Calculations on interstitial Ge in zinc-blende SiGe (F-43m) (an ordered alloy, charge +1, spin 1/2, about Cs symmetry, nucleus: Ge with 4 Si at 2.40 to 2.43 Å, 3.18 Å from the atom with the most spin, mean of 2 alike) with HSE06 (remark: this charge is never the stable one; the isotropic part lacks core polarization) yield a germanium-73 hyperfine tensor eigenvalue closest to zero of -13.5 MHz, a ⁷³Ge principal hyperfine coupling constant of intermediate magnitude of -13.8 MHz and a principal component of A(⁷³Ge) with the largest absolute value of -15.5 MHz.
With r2SCAN+rVV10//rev-vdW-DF2, we obtain for the dissociation of adsorbed CH₃CCHCCH₃ into adsorbed CH₃CCHCCH₂ and H on the Al/Ni-terminated NiAl(110) surface (remark: the same calculation in rev-vdW-DF2 missed its lab check) a barrier height from the adsorbed reactant to the transition state of 0.45 eV.
With r2SCAN with HSE06 band edges + a polaron self-interaction correction, we obtain for a Sn atom occupying a Nb lattice site in ferroelectric lithium niobate (remark: the host's gap is unsure; the carriers probably lie mostly on the host's atoms; this method missed its lab check) an E(+3/0) - E_VBM of 0.95 eV, an E_CBM - E(+3/0) of 4.08 eV, an E(0/−1) - E_VBM of 1.22 eV and an E_CBM - E(0/−1) of 3.81 eV.
Calculations on the Ru monomer on Co(0001) with a quarter of the first-layer atoms replaced by Ta with transition-state theory on RPBE (remark: not checked against measurements; the added element's arrangement is assumed; the prefactor is assumed, and may be tenfold off) yield a Γ_ex per path for adatom exchange with a surface atom at 25 °C of 3e-05 s⁻¹, a Γ_ex per path for adatom exchange with a surface atom at 100 °C of 0.073 s⁻¹, a Γ_ex per path for adatom exchange with a surface atom at 250 °C of 520 s⁻¹ and a Γ_ex per path for adatom exchange with a surface atom at 400 °C of 71000 s⁻¹.